{"formula": "the reaction HCOOH* → CHOH* + O* on Ru(0001) precovered with 1.9 (EtCp) per nm²", "case": "1.59 nm² cell", "xc": "RPBE//rev-vdW-DF2", "remark": "any barrier to entering the layer is left out", "energy of the activated complex relative to the reactant in the gas phase [eV]": 1.31}
{"formula": "reaction Mo((CH3)3CN)2(N(CH3)2)2* → Mo(CH3C(CH2)(CH3)N)((CH3)3CN)(N(CH3)2)2* + H* on Mo(110) precovered with 2.3 (CH3)3CN per nm²", "case": "1.75 nm² cell", "xc": "RPBE//rev-vdW-DF2", "energy of the activated complex relative to the reactant in the gas phase [eV]": 4.75, "ΔΔE_TS (covered − clean, each vs. gas phase) [eV]": 4.24}